HSEsol run on KO6Ti2Y in Amm2, orthorhombic, fixed KYHf2O6 cell finished: calculated lowest direct band-gap energy E_dir = 4.379 eV
DFT (PBEsol) run on ordered Zr0.25Hf0.75Si2 in Cm, monoclinic finished: density of states within about 0.4 eV of the Fermi energy = 0.247 states/eV per atom
PBE+U run on calcite-type CMnO3, under uniaxial strain of +1% in the [11-20] direction, other dimensions fixed finished: highest spin moment of any atom = 4.672 Bohr magnetons [measured: unstrained CMnO3 (calcite, R-3c): ordered moment = 5 μB (for Mn)]
MACE-MPA-0 (machine-learned potential) run on BaFeLaO6Ti in F-43m, cubic finished: volume per atom = 12.8 Å³ per atom
PET-MAD-S 1.6 (machine-learned potential) run on LiNaNb2O6 in R3, rhombohedral, (0001) in-plane biaxial strain of +1.2% finished: volume per atom = 11.6 Å³ per atom
PW91 run on CaLiZn2 in F-43m, cubic finished: density of states within about 0.2 eV of the Fermi energy = 0.601 states/eV per atom, average band velocity magnitude at EF = 4.403 10⁵ m/s
HSE06@PBE run on GeO8SiSn2 in Cmm2, orthorhombic, (001) in-plane biaxial strain of +2% finished: calculated lowest direct band-gap energy E_dir = 2.792 eV
DFT (PBEsol) run on NbTaRuCo5 in Pmm2 finished: ρ = 11.56 g/cc, mean nearest-neighbour distance = 2.544 Å, a = 3.634 Å, length of lattice vector b = 3.635 Å, unit-cell edge length c = 7.283 Å, average nearest-neighbor distance at the 12-coordinate Nb site = 2.571 Å
DFT (PBEsol) run on OSe4Sr5 in I4/mmm, tetragonal finished: effective mass of electrons = 0.44 m0
DFT (r2SCAN) run on GeHfO8Si2 in Pmmm, orthorhombic, at a pressure of 20 GPa finished: calculated band-gap energy = 2.54 eV
DFT (PBE) run on Al2GaInO6 in R3, rhombohedral, (0001) in-plane biaxial strain of -1.2% finished: calculated lowest direct band-gap energy E_dir = 3.284 eV
DFT (PBEsol) run on AlN3Zr4 in P63/mmc, hexagonal finished: density of states within about 0.4 eV of the Fermi energy = 0.260 states/eV per atom